r2SCAN+rVV10 predicts that silver indium ditelluride [P-4m2, tetragonal] (face: (0 0 1)) has a mean surface energy of the equilibrium shape of 0.38 J/m², a flatness of the equilibrium shape of 1.46, an elongation of the equilibrium shape of 1, a sphericity of the equilibrium shape of 0.90, a formation energy of a 5 nm particle of -0.209 eV per atom and a share of the equilibrium shape on {001} of 19 %. DFT-r2SCAN gives Er3Zn4Si4 [Fmm2, orthorhombic] a mean surface energy of the equilibrium shape of 1.00 J/m², a share of the equilibrium shape on its main form of face of 45 %, a flatness of the equilibrium shape of 2.05, an elongation of the equilibrium shape of 1.04, a sphericity of the equilibrium shape of 0.86 and a formation energy of a 5 nm particle of -0.358 eV per atom. r2SCAN+rVV10 predicts that La5Os2Si2Sb2O3Br [P4/nmm, tetragonal] has a mean surface energy of the equilibrium shape of 0.61 J/m², a share of the equilibrium shape on its main form of face of 70 %, a flatness of the equilibrium shape of 4.76, an elongation of the equilibrium shape of 1, a sphericity of the equilibrium shape of 0.64 and a formation energy of a 5 nm particle of -1.946 eV per atom. r2SCAN+rVV10 gives strontium orthoborate [R-3c, rhombohedral] a mean surface energy of the equilibrium shape of 1.01 J/m², a share of the equilibrium shape on its main form of face of 26 %, a flatness of the equilibrium shape of 1.58, an elongation of the equilibrium shape of 1, a sphericity of the equilibrium shape of 0.92 and a formation energy of a 5 nm particle of -3.039 eV per atom.